## a single W adatom on Cu(111)
transition-state theory on RPBE with r2SCAN+rVV10's prefactor results
remark: the same calculation in r2SCAN+rVV10 missed its lab check on barriers; only a scale, as the barrier is under 3 kT
rate per path of hopping in the easiest direction (25 °C): 7.1e+11 s⁻¹
rate per path of hopping in the easiest direction (100 °C): 7.8e+11 s⁻¹
rate per path of hopping in the easiest direction (250 °C): 8.8e+11 s⁻¹
rate per path of hopping in the easiest direction (400 °C): 9.4e+11 s⁻¹